Calculated properties

## Ru(0001)-(2×2) with 0.25 ML of O in hcp sites, B atom (in B2H5; bonded to 3 H and B, and to 2 Ru of the surface; one of 2 alike) of reacted B2H6 (split into B2H5 (on Ru) and H (on Ru)), coverage 0.99 per nm²
r2SCAN+rVV10 results
remark: other products may be lower
min. B-H bond distance: 1.20 angstrom
maximum B–H bond length: 1.35 angstrom
d_B-B: 1.81 angstrom
length of the shortest bond from boron to surface ruthenium: 2.18 angstrom
d_max(B–Ru) to the surface: 2.32 angstrom
height z (z = 0 at the top heavy atom of the adsorbate-free surface): 0.7 angstrom

## MoCl2* on I-precovered Mo(110), 6.2 I nm⁻², 1.12 nm² cell
rev-vdW-DF2 results
minimum Mo-Mo bond length between adsorbate and surface: 2.68 angstrom
minimum bond length from adsorbed-species chlorine to surface molybdenum: 2.46 angstrom
maximum Mo–Cl bond distance in the adsorbate: 2.44 angstrom